InPd$_{5}$Sc$_{6}$ [Immm] | r²SCAN | ε$_{2}$^inter(0.5 eV) 68 | ε$_{2}$^inter(0.75 eV) 27 | ε$_{2}$^inter(1 eV) 14 | ε$_{2}$^inter(1.25 eV) 9.4 | ε$_{2}$^inter(1.5 eV) 7.7 | ε$_{2}$^inter(2 eV) 6.4
La2Ir4ZnP3 [P-4m2] | r²SCAN | ε$_{2}$^inter(0.5 eV) 33 | ε$_{2}$^inter(0.75 eV) 16 | ε$_{2}$^inter(1 eV) 23 | ε$_{2}$^inter(1.25 eV) 21 | ε$_{2}$^inter(1.5 eV) 20 | ε$_{2}$^inter(2 eV) 18
Ca4SiP [P4/mmm] | r²SCAN | ε$_{2}$^inter(3 eV) 7.4 | ε$_{2}$^inter(5 eV) 7.9
MgZr3Tc2 [P4/mmm] | r²SCAN | ε$_{2}$^inter(0.5 eV) 52 | ε$_{2}$^inter(0.75 eV) 25 | ε$_{2}$^inter(1 eV) 20 | ε$_{2}$^inter(1.25 eV) 20 | ε$_{2}$^inter(1.5 eV) 23 | ε$_{2}$^inter(2 eV) 26
Sc$_{2}$B$_{3}$C$_{2}$ [Cmmm] | r²SCAN | ε$_{2}$^inter(0.5 eV) 15 | ε$_{2}$^inter(0.75 eV) 11 | ε$_{2}$^inter(1 eV) 12 | ε$_{2}$^inter(1.25 eV) 10 | ε$_{2}$^inter(1.5 eV) 10 | ε$_{2}$^inter(2 eV) 8.3
La8RuCu2 [C2/m] | r²SCAN | ε$_{2}$^inter(3 eV) 11 | ε$_{2}$^inter(5 eV) 5.2
ScCuSi [P-62m] | r²SCAN | ε$_{2}$^inter(3 eV) 16 | ε$_{2}$^inter(5 eV) 8.8
In$_{3}$HgK [I4mm] | r²SCAN | ε$_{2}$^inter(0.5 eV) 23 | ε$_{2}$^inter(0.75 eV) 21 | ε$_{2}$^inter(1 eV) 19 | ε$_{2}$^inter(1.25 eV) 29 | ε$_{2}$^inter(1.5 eV) 15 | ε$_{2}$^inter(2 eV) 23
Ti4TaMn5 [P4/mmm] | r²SCAN | ε$_{2}$^inter(3 eV) 23 | ε$_{2}$^inter(5 eV) 13
pyrochlore ruthenate Ru$_{2}$Eu$_{2}$O$_{7}$ | r²SCAN | ε$_{2}$^inter(0.5 eV) 7.8 | ε$_{2}$^inter(0.75 eV) 8.9 | ε$_{2}$^inter(1 eV) 5.5 | ε$_{2}$^inter(1.25 eV) 4.2 | ε$_{2}$^inter(1.5 eV) 3.9 | ε$_{2}$^inter(2 eV) 4.7
Lu2HfIr3 [P4/mmm] | r²SCAN | ε$_{2}$^inter(3 eV) 10 | ε$_{2}$^inter(5 eV) 15
GaZr$_{5}$ [P$\bar{6}$2m] | r²SCAN | ε$_{2}$^inter(0.5 eV) 72 | ε$_{2}$^inter(0.75 eV) 62 | ε$_{2}$^inter(1 eV) 55 | ε$_{2}$^inter(1.25 eV) 47 | ε$_{2}$^inter(1.5 eV) 35 | ε$_{2}$^inter(2 eV) 29
Ca2Cu2Zn15 [R-3m] | r²SCAN | ε$_{2}$^inter(3 eV) 13 | ε$_{2}$^inter(5 eV) 4.7
Pd$_{14}$ZrSc [P4/mmm] | r²SCAN | ε$_{2}$^inter(3 eV) 15 | ε$_{2}$^inter(5 eV) 6.4
Ba2Ru2Si2C [C2/m] | r²SCAN | ε$_{2}$^inter(3 eV) 8.7 | ε$_{2}$^inter(5 eV) 6.3
CaLa2Mg9 [R-3m] | r²SCAN | ε$_{2}$^inter(3 eV) 7.0 | ε$_{2}$^inter(5 eV) 2.7